DFT results

compound, symmetry, system, functional, remark, result, measured
free-standing 4-cation-layer film of hexagonal P-3m1 La₂O₃ with (101̄0) faces, -, "planes indexed in a 3.9 × 3.9 × 6.1 Å lattice, (2×1) surface mesh, loading of 5 H₂O/48 Å² on each face", r2SCAN on r2SCAN+rVV10 geometries, the same calculation in r2SCAN+rVV10 missed its lab check, "γ_surf (mean of both faces, relative to the crystal and free H2O at 0 K) -1.1 J/m2", -
Co, Fm-3m, "(112) surface, unreconstructed, vicinal to (111)", PBEsol, not checked against measurements, γ_surf 2.9 J/m2, "Co (Fm-3m): mean surface energy 2.282 J/m² (high temperature, near melting point)"
a free-standing (010) film of 6 cation layers cut from antipolar orthorhombic (Pbca) HfO2, -, "indexed on a 10.0 × 5.2 × 5.0 Å cell, with 2 × (O replaced by NH) on each face per 50 Å² cell", r2SCAN+rVV10, not checked against measurements, "γ_surf (mean of both faces, relative to the crystal and free NH3 and H2O at 0 K) 2.8 J/m2; relative energy (references: monoclinic P21/c bulk, free NH₃ and free H₂O, 0 K) 751.1 meV per cation; energy of the parent bulk crystal relative to the bulk monoclinic (P21/c) phase 24.0 meV per cation", -
(001) slab in vacuum with 6 cation layers cleaved from bulk α-PbO₂-type GeO₂ (space group Pbcn), -, "planes indexed in a 4.3 × 5.3 × 4.8 Å lattice, (2×1) surface mesh, loading of 2 H₂O/46 Å² on each face", r2SCAN on r2SCAN+rVV10 geometries, the same calculation in r2SCAN+rVV10 missed its lab check, "γ_surf (mean of both faces, relative to the crystal and free H2O at 0 K) 0.4 J/m2; binding energy per adsorbed H₂O relative to the pristine film (negative for favorable binding) -1.399 eV", -
free-standing (100)-cut slab of CaF₂-type CeO₂ (Fm-3m) containing 6 cation planes, -, with 1 adsorbed HF per face in a 29 Å² surface unit cell, r2SCAN on r2SCAN+rVV10 geometries, not checked against measurements, "γ_surf (mean of both faces, relative to the crystal and free HF at 0 K) 0.5 J/m2; ΔE with bulk fluorite (Fm-3m) and free HF at 0 K as references 139.6 meV per cation; binding energy per adsorbed HF relative to the pristine film (negative for favorable binding) -2.239 eV", -
free-standing (011) slab of polar orthorhombic (Pca21) ZrO₂ with 6 cation layers, -, "polar axis [001], coverage of 3 H₂O per 38 Å² on each face, with 1 H⁺ per 38 Å² shifted from the positive face to the negative face", HSE06 on r2SCAN+rVV10 geometries, not checked against measurements, "γ_surf (mean of both faces, relative to the crystal and free H2O at 0 K) -0.1 J/m2; relative energy (references: bulk monoclinic P21/c and free H₂O, 0 K) 33.4 meV per cation", -
unsupported 7-cation-layer Hf₀.₅Zr₀.₅O₂ (100) slab cleaved from the tetragonal P42/nmc phase, -, "indices based on a 3.6 × 3.6 × 5.2 Å unit cell, layered Hf/Zr ordering, bare surfaces", LDA on r2SCAN+rVV10 geometries, not checked against measurements; it may have no barrier to the lower form; only metastable, γ_surf (mean of both faces) 1.9 J/m2, -